Simulation summary

crystal & system & method & remark & segregation energy from an interstitial site in bulk NiSi (negative if bound) (most stable site) [eV] \\
\hline
F interstitial solute at the (101) TB in MnP-type NiSi & one solute per 1.01 nm² of boundary area & r²SCAN & not checked against measurements & -2.00 \\
interstitial H at the coincidence interface of Pnma NiSi(010) with Ta-terminated WC-type TaN(0001) & 1 solute per 1.42 nm², 5:19 surface unit cell match, twist angle 7.4°, TaN strain 3.5% and -3% & RPBE & not checked against measurements; an idealized interface, with no sites tried inside the TaN & -1.19 \\